DFT results

With r2SCAN+SOC, we obtain for the (101) surface of Ti5AlPb2 (I4/mcm) (4.6 Å film) a DOS within ~0.2 eV of E$_{F}$ of 1.290 states/eV per atom.
Calculations on the (110) surface of Ti4TaRu5 (P4/mmm) (6.5 Å film) with HSE06 (remark: doubtful) yield a DOS within ~0.2 eV of E$_{F}$ of 0.507 states/eV per atom.
With rev-vdW-DF2, we obtain for NbW (Amm2) (remark: doubtful) a DOS within ~0.2 eV of E$_{F}$ of 0.673 states/eV per atom.
Calculations on a (110) film of TiNb (about 14 Å thick, with Ta for the outermost Nb) with PBEsol yield a DOS within ~0.2 eV of E$_{F}$ of 1.694 states/eV per atom.
Calculations on the (11-20) surface of LaIrAl2 (R3m) (6.5 Å film) with LDA yield a DOS within ~0.2 eV of E$_{F}$ of 0.728 states/eV per atom.
Calculations on the (10$\bar{1}$0) Bi$_{2}$SnZr$_{6}$ surface (#189) (film thickness 13.3 Å) with PBEsol yield a DOS within ~0.2 eV of E$_{F}$ of 0.954 states/eV per atom.
With HISS, we obtain for the (100) surface of Cu2NiAsS4 (I-42m) (13.0 Å film) a DOS within ~0.2 eV of E$_{F}$ of 0.135 states/eV per atom.
With HSE06, we obtain for the (100) surface of CaAuAl (P4/nmm) (10.7 Å film) a DOS within ~0.2 eV of E$_{F}$ of 0.462 states/eV per atom.
With HSE06, we obtain for the (1 0 0) AsS$_{2}$Y$_{3}$ surface (#71) (film thickness 5.9 Å) a DOS within ~0.2 eV of E$_{F}$ of 0.282 states/eV per atom.
With HSE06+D3(BJ), we obtain for 1T-CS$_{2}$Ta$_{2}$ a DOS within ~0.2 eV of E$_{F}$ of 0.227 states/eV per atom.
With r2SCAN, we obtain for the (1 0 0) CrNa$_{3}$O$_{4}$ surface (#121) (film thickness 10.0 Å) a DOS within ~0.2 eV of E$_{F}$ of 0.306 states/eV per atom, a spin polarization near E$_{F}$ of 100 % and a largest local spin magnetic moment μ$_{spin}$ of 1.070 μB.
With MVS, we obtain for a (100) thin film of Au$_{2}$BaMgZn (roughly 9 angstroms thick) a DOS within ~0.2 eV of E$_{F}$ of 0.534 states/eV per atom.
With LDA, we obtain for the (10$\bar{1}$0) SiTi$_{5}$ surface (#155) (film thickness 4.3 Å) a DOS within ~0.2 eV of E$_{F}$ of 1.309 states/eV per atom.
Calculations on the (0001) surface of Ti6Bi2N (P-3m1) (4.8 Å film) with PBEsol yield a DOS within ~0.2 eV of E$_{F}$ of 1.506 states/eV per atom.
With rev-vdW-DF2, we obtain for a nanosheet of HfS$_{2}$SnTe$_{2}$ (#10) (thickness 1 layer) a DOS within ~0.2 eV of E$_{F}$ of 0.152 states/eV per atom.
With r2SCAN+SOC, we obtain for the (1 0 0) HfScSn surface (#129) (film thickness 12.5 Å) a DOS within ~0.2 eV of E$_{F}$ of 0.878 states/eV per atom.
Calculations on a (10-11) film of Al (about 11 Å thick, with In for the outermost Al) with WC yield a DOS within ~0.2 eV of E$_{F}$ of 0.501 states/eV per atom.
With HSE06, we obtain for a (010) film of WIrRh (about 9 Å thick (on the ordered crystal's own axes), with Co for the outermost Ir) a DOS within ~0.2 eV of E$_{F}$ of 0.464 states/eV per atom, a spin polarization near E$_{F}$ of 0.98 % and a largest local spin magnetic moment μ$_{spin}$ of 2.030 μB.
With AM05, we obtain for AuGa$_{2}$SnSr (#44) a DOS within ~0.2 eV of E$_{F}$ of 0.317 states/eV per atom.
Calculations on the (1 0 0) LaMg$_{2}$Pd surface (#63) (film thickness 10.7 Å) with r2SCAN yield a DOS within ~0.2 eV of E$_{F}$ of 0.729 states/eV per atom.
Calculations on the (0 0 1) CO$_{2}$Ti$_{6}$ surface (#58) (film thickness 13.3 Å) with HISS yield a DOS within ~0.2 eV of E$_{F}$ of 0.393 states/eV per atom.
With PBEsol, we obtain for the (1 1 0) IrY$_{8}$Zn$_{2}$ surface (#12) (film thickness 14.5 Å) a DOS within ~0.2 eV of E$_{F}$ of 1.021 states/eV per atom.
Calculations on the (101) surface of Sc4ZrPd5 (P4/mmm) (9.5 Å film) with SG4 yield a DOS within ~0.2 eV of E$_{F}$ of 0.807 states/eV per atom.
Calculations on the (11$\bar{2}$0) Au$_{4}$LaMg$_{2}$Zn surface (#166) (film thickness 6.8 Å) with r2SCAN yield a DOS within ~0.2 eV of E$_{F}$ of 0.569 states/eV per atom.